Simulation summary

At the r2SCAN+rVV10 level, a full inhibitor layer of diethyl sulfide (bound by Et2S → C2H5S* + C2H5*) on clean TiN(100) surface (1.78 nm² supercell, coverage of 2.2 molecules/nm²) shows a mean d_S-Ti at the adsorbate-surface interface of 2.55 Å, an average Bader charge on each molecule's largest adsorbed fragment of -0.54 e and a change in the cell's dipole moment from the uninhibited surface (positive if its positive end points outward) of -1.16 e Å.